Computed values

We ran DFT (r2SCAN) on an In atom (neighbours O at 2.07, 2.15, 2.21, 2.22, 2.24 and 2.27 Å; nearest metal Ga at 3.04 Å; 3.03 Å from the defect) at interstitial H (charge 0; as H on metal; nearest metals Zn at 1.7 Å, Zn at 1.8 Å, In at 3.0 Å, Zn at 3.1 Å and Ga at 3.5 Å) in low-density a-InGaZnO$_4$ model with ρ = 5.24 g·cm⁻³ (remark: a learned potential made the glass; the structure isn't a minimum in HSE06; this method's Ga and In couplings were 30 to 70% too small in two measured radicals; the isotropic part lacks core polarization; this form is never the stable one in HSE06) and found that its isotropic ¹¹⁵In HFCC is -24.3 MHz, its ¹¹⁵In HFCC (smallest-magnitude principal component) is -24.1 MHz, its ¹¹⁵In hyperfine coupling tensor principal component (intermediate in magnitude) is -24.2 MHz and its principal hyperfine parameter A$_{ii}$ of ¹¹⁵In (largest in magnitude) is -24.5 MHz.